Within r2SCAN, Ti6Al2Sn2N3 in R-3m is found to have a theoretical density of 5.49 g cm⁻³, a crystal binding energy relative to isolated atoms of 5.42 eV/atom and a density of states at the Fermi energy of 0.515 per eV per atom. O10Rb2Ti3Y2 in P2_1/c, no. 14 was studied in r2SCAN, where its theoretical density equals 4.82 g cm⁻³, its ΔE vs. competing phases equals 10 meV/atom and its crystal binding energy relative to isolated atoms equals 6.36 eV/atom. Within r2SCAN, CaFeSiO5 in C2/c is found to have a theoretical density of 3.84 g cm⁻³, a ΔE vs. competing phases of 22 meV/atom and a crystal binding energy relative to isolated atoms of 5.76 eV/atom. As measured, YNbO4 (β-fergusonite, C2/c) has a density of 5.57 g/cm³ (calculated from cell). Within r2SCAN, yttrium niobate (YNbO4) in I4_1/amd, no. 141 is found to have a theoretical density of 4.66 g cm⁻³, a ΔE vs. competing phases of 120 meV/atom and a crystal binding energy relative to isolated atoms of 6.98 eV/atom. Ba2Sb3Sr3 in P6_3/mcm, no. 193 was studied in r2SCAN+rVV10, where its theoretical density equals 4.79 g cm⁻³, its ΔE vs. competing phases equals 20 meV/atom, its crystal binding energy relative to isolated atoms equals 3.55 eV/atom and its density of states at the Fermi energy equals 0.13 per eV per atom. Pt3Ag in R-3m was studied in r2SCAN, where its theoretical density equals 18.39 g cm⁻³, its ΔE vs. competing phases equals 28 meV/atom, its crystal binding energy relative to isolated atoms equals 4.99 eV/atom and its density of states at the Fermi energy equals 1.01 per eV per atom. Experiment gives CoSiO3 (orthopyroxene, Pbca) a density of 4.222 g/cm³. cobalt metasilicate (CoSiO3) in R-3, no. 148 was studied in r2SCAN+U, where its theoretical density equals 4.99 g cm⁻³ and its ΔE vs. competing phases equals 91 meV/atom. Within revTPSS, Cr3GaW2 in P6_3/mmc, no. 194 is found to have a theoretical density of 12.63 g cm⁻³ and a density of states at the Fermi energy of 0.64 per eV per atom. Within r2SCAN+rVV10, SnGe9 in I-4 is found to have a theoretical density of 5.42 g cm⁻³, a ΔE vs. competing phases of 17 meV/atom and a crystal binding energy relative to isolated atoms of 3.98 eV/atom. AlAs4CuSn2 in I-4, no. 82 was studied in r2SCAN, where its theoretical density equals 5.25 g cm⁻³, its ΔE vs. competing phases equals 3 meV/atom and its crystal binding energy relative to isolated atoms equals 3.40 eV/atom. Within r2SCAN, CuGe2N3 in Cmc2_1, no. 36 is found to have a theoretical density of 6.19 g cm⁻³, a ΔE vs. competing phases of 110 meV/atom and a crystal binding energy relative to isolated atoms of 4.36 eV/atom. As10S30Sc31 in P-1, no. 2 was studied in r2SCAN+rVV10, where its theoretical density equals 3.49 g cm⁻³, its ΔE vs. competing phases equals 67 meV/atom, its crystal binding energy relative to isolated atoms equals 5.56 eV/atom and its density of states at the Fermi energy equals 0.18 per eV per atom. Measurements on Sr2NiWO6 (tetragonal double perovskite, I4/m) find a density of 6.97 g/cm³ (powder, nanostructure, 292 K, X-ray density, nanocrystalline, 49 nm crystallites, XRD Rietveld refinement). strontium nickel tungstate (Sr2NiWO6) in I4/m, no. 87 was studied in r2SCAN, where its theoretical density equals 6.99 g cm⁻³ and its ΔE vs. competing phases equals -35 meV/atom. Within r2SCAN, AgBaLuSe3 in Cmcm, no. 63 is found to have a theoretical density of 6.85 g cm⁻³, a ΔE vs. competing phases of -2 meV/atom and a crystal binding energy relative to isolated atoms of 4.55 eV/atom. Within r2SCAN, C18InSi17Ta36 in Cm, no. 8 is found to have a theoretical density of 12.17 g cm⁻³, a ΔE vs. competing phases of 142 meV/atom, a crystal binding energy relative to isolated atoms of 7.51 eV/atom and a density of states at the Fermi energy of 0.31 per eV per atom. Bi4O8TeY2 in P4/mmm, no. 123 was studied in r2SCAN+rVV10, where its theoretical density equals 7.37 g cm⁻³, its ΔE vs. competing phases equals 1 meV/atom and its crystal binding energy relative to isolated atoms equals 5.05 eV/atom.